DFT results

1. Sn2Ge2SeS7, sheet: PBE+D3(BJ) (remark: doubtful) ionization energy 6.41 eV
2. cubic CoPd<sub>3</sub> [Pm-3m], neutral cobalt vacancy defect, 32-site supercell, μ_Co at the Co-rich limit: MACE-MPA-0 (machine-learned potential) formation energy 0.74 eV
3. orthorhombic WMo<sub>3</sub>N<sub>2</sub> [Pmm2], neutral carbon interstitial defect, 24 atoms/cell: LDA average DOS within approximately ±0.4 eV of the Fermi level 0.533 states/eV per atom
4. PtMn [P4/mmm], (110) surface, 10.1 Å film: r²SCAN (remark: not the ground state) surface energy γ 1.84 J m-2
5. hexagonal YLuCl<sub>6</sub> [P-6], neutral yttrium self-interstitial, 24-atom supercell, referenced to the pure elements: r²SCAN formation energy 1.97 eV
6. GaN (gallium(III) nitride), (110) slab, thickness ≈ 8 Å: r²SCAN ionization energy 5.96 eV
7. MgZnO2 [P-6m2], F substituting for O (next to 3 Mg and 2 Zn), 1 in 16: SevenNet-l3i5 (machine-learned potential) substitutional energy 0.14 eV
8. Si2C [C2221]: GFN1-xTB (tight binding) average volume per atom 13.5 Å3/atom
9. tetragonal SnGeO<sub>2</sub> [P4/nmm]: PBEsol0 calculated largest E<sub>g</sub> near the Fermi energy 2.167 eV, calculated energy gap between occupied and unoccupied states 2.167 eV
10. zincblende SiSn, (110)-oriented surface, 4.3 Å layer with hydrogen surface passivation: GGA-PBE electron affinity 3.12 eV
11. CuPt-ordered In<sub>2</sub>PAs, neutral hydrogen interstitial defect, 28 atoms/cell: GGA-PBEsol calculated energy gap between occupied and unoccupied states 0.000 eV
12. CuAu-ordered AlGaN<sub>2</sub>: GGA-PBEsol average volume per atom 10.9 Å3/atom
13. InAs (indium(III) arsenide), (110) slab, about 11 Å thick, with phosphorus in place of the outermost arsenic: GGA-PBE electron affinity 4.33 eV
14. InSb (indium(III) antimonide), (110)-oriented surface, 9.1-Å-thick slab: HSE06 ionization energy 4.92 eV [expt.: ionisation energy 4.77 eV (single crystal, (110) face, photoelectric threshold)]
15. rhombohedral HfSiC<sub>2</sub> [R3m], neutral hafnium vacancy defect, 28 atoms/cell: GGA-PBEsol (remark: doubtful) calculated largest E<sub>g</sub> near the Fermi energy 0.373 eV
16. rhombohedral Mg<sub>2</sub>CdZn<sub>2</sub>O<sub>5</sub> [R3m], neutral zinc self-interstitial, 30-atom supercell, referenced to the pure elements: LDA (remark: doubtful: it includes the strain energy of another functional's geometry) formation energy 1.83 eV
17. beta-zirconium nitride bromide, isolated sheet, 1 layer thick: LDA electron affinity 4.92 eV
18. rhombohedral Bi<sub>3</sub>Fe<sub>2</sub>NiS<sub>8</sub> [R3m]: GGA-PBE (remark: doubtful) average DOS within approximately ±0.4 eV of the Fermi level 0.680 states/eV per atom, near-E<sub>F</sub> spin polarization -6.91 %, maximum spin magnetic moment on a single atom 3.240 Bohr magnetons, mixing energy relative to Bi<sub>3</sub>Fe<sub>3</sub>S<sub>8</sub> and Bi<sub>3</sub>Ni<sub>3</sub>S<sub>8</sub> in the R-3m structure -14.52 meV/atom
19. rhombohedral HgZnSe<sub>2</sub> [R3m], (11-20)-oriented surface, 6.2-Å-thick slab: GGA-PBEsol surface energy γ 0.28 J m-2
20. GaSb, (10-10) film, about 8 Å thick: GGA-PBE electron affinity 4.00 eV
21. orthorhombic SnHfO<sub>4</sub> [Cmmm], silicon incorporated on the hafnium sublattice, 1/4 substitution: rev-vdW-DF2 calculated largest E<sub>g</sub> near the Fermi energy 2.335 eV, calculated energy gap between occupied and unoccupied states 2.335 eV
22. mullite-type Bi<sub>2</sub>Al<sub>4</sub>O<sub>9</sub>, neutral aluminum vacancy defect (6-fold site), 30 atoms/cell: LDA (remark: doubtful: the moment doesn't fit the electron count, so bands are partly filled on this k-mesh) net μ<sub>spin</sub> per cell 2.647 Bohr magnetons, maximum spin magnetic moment on a single atom 0.494 Bohr magnetons
23. rocksalt indium(III) nitride [Fm-3m], (110)-oriented surface, 11.5-Å-thick slab: revPBE calculated bandgap 0.00 eV [expt.: bulk InN (phase not stated): band gap 0.7 eV (approximate, revised value)]
24. LiNbO3-type lithium tantalate, (11-20)-oriented surface, 5.1-Å-thick slab: GGA-PBEsol surface energy γ 1.13 J m-2